First-principles data

PBEsol predicts that Sr6AuN [C2/m] has a mean atomic volume of 38 A^3/atom.
r²SCAN gives TaRu5Si4 [P4/mmm] (-1.5% biaxial strain in the (110) plane) an a-axis lattice constant of 2.914 Å, a unit-cell parameter c of 15.09 Å, a density of 10.36 g/cc, a nearest-neighbor distance averaged over all atoms of 2.482 Å, a shortest Ru–neighbor distance in the first coordination shell of 2.428 Å and a longest Ru bond length in the first coordination shell of 2.914 Å.
HSE06 predicts that the Sr-La-Ir compound SrLaIr [Cmcm] has a near-Fermi-level density of states (DOS, window half-width ≈ 0.2 eV) of 0.627 states/eV per atom.
r²SCAN gives MgTlInCl4 [Cm] a static dielectric constant of 17.
HSE06 predicts that the Ti-Au-Al compound TiAuAl [I4mm] has a theoretical band gap of 0.0 eV.
TASK predicts that calcium gallium telluride (CaGa2Te4) [Cccm] has a CBM effective mass of 0.26 m_e.
PBEsol predicts that indium gallium aluminum phosphide (InGaAl2P4) [Amm2] has a transverse acoustic velocity vT in polycrystalline form of 3.497 km/s and a θD^el of 416.7 K.
HSE06 gives SrO2 (strontium peroxide) [P42/mnm] a formation energy per atom of -1.8 eV per atom. Experimentally, SrO2 (I4/mmm) has a formation enthalpy of -641.42 kJ/mol (298 K).
r²SCAN gives KFe2IO6 [R3] (remark: doubtful) a direction-averaged hole mass mh (harmonic mean) of 3.276 m_e.
r²SCAN gives sodium copper oxide (NaCu3O2) [P-3m1] a mean atomic volume of 15 A^3/atom.
MS-B86bl gives Ti2MoSn [P4/mmm] a mean atomic volume of 17 A^3/atom.
PBEsol gives Cd4SbAsI2 [I-4] a direction-averaged hole mass mh (harmonic mean) of 0.581 m_e, a G_VRH of 9.36 GPa, a Young's modulus (Voigt–Reuss–Hill average) of 25.47 GPa, a highest Γ-point phonon frequency of the simulation cell of 231.0 1/cm, a mixing enthalpy with respect to I-42d Cd2AsI and I-42d Cd2SbI of 1.637 meV atom⁻¹ and a Hill-averaged Poisson ratio of 0.361.
PET-MAD-S 1.6 (machine-learned potential) predicts that MgB2C2 [Pnnm] (at 15 GPa) has a mean atomic volume of 8 A^3/atom.
DD-r²SCANH gives delafossite LaCuO2 a theoretical minimum direct band gap of 4.834 eV.
vdW-DF2 predicts that the V-Mo-Ru compound V2MoRu [P4/mmm] has a formation energy per atom of -0.3 eV per atom.
HSE06 predicts that ordered PbGe3.5Si0.5 [Imm2] has a near-Fermi-level density of states (DOS, window half-width ≈ 0.4 eV) of 0.037 states/eV per atom.
MGGAC gives barium gallium arsenide (BaGa2As2) [R-3m] a CBM effective mass of 0.40 m_e.
SCAN+rVV10 gives scandium gallium oxide (Sc6Ga2O) [Fm-3m] (remark: doubtful: the average over energy may be far from the value at the Fermi level itself, and can even change the other way) a near-Fermi-level density of states (DOS, window half-width ≈ 0.2 eV) of 1.029 states/eV per atom.
PBEsol gives NaBaOH [P4/nmm] a mean atomic volume of 17 A^3/atom.
PET-MAD-S 1.6 (machine-learned potential) gives indium gallium nitride (InGa2N3) [Imm2] (+2% biaxial strain in the (100) plane) a mean atomic volume of 13 A^3/atom.
SevenNet-0 (machine-learned potential) gives Ga2Al3O8 [C2/m] (+2% biaxial strain in the (010) plane) (remark: without LO-TO splitting) a highest optical phonon frequency at Γ of 689 1/cm.
PET-OMat-S (machine-learned potential) gives the Sc-Zn-In compound ScZnIn2 [P4/mmm] a formation energy per atom of -0.3 eV per atom.
revTPSS gives Ti3C2P [P63/mmc] a mean atomic volume of 12 A^3/atom.
LDA gives scandium gallium aluminum nitride (ScGaAl2N4) [P-42m] (+1.5% biaxial strain in the (001) plane) a theoretical band gap of 2.9 eV.
OFR2 predicts that rubidium silver calcium hydride (RbAgCaH4) [I4mm] has a theoretical minimum direct band gap of 2.111 eV.
r²SCAN predicts that FrAlTe2 [P63/mmc] has a static dielectric constant of 15.
HSE06 gives Mg2Zn2Se3Te [Cm] a theoretical minimum direct band gap of 1.583 eV.
PBEsol gives In2AlP2As [P3m1] a formation energy per atom of -0.3 eV per atom.
HSE06 gives calcium osmium oxide (CaOsO4) [I41/a] a mean atomic volume of 13 A^3/atom.
PBEsol predicts that AuSbO2 [P21/m] has a mean distance d_avg of the 6 nearest atoms from the Sb site of 2.371 Å.
r²SCAN predicts that the Rh-Ni compound Rh2Ni3 [Immm] has a near-Fermi-level density of states (DOS, window half-width ≈ 0.2 eV) of 0.964 states/eV per atom, a spin polarization near the Fermi level of -62.56 % and a maximum local spin moment of 0.955 μ_B.
PBEsol+SOC predicts that zinc-blende germanium carbide [F-43m] has a theoretical minimum direct band gap of 3.373 eV.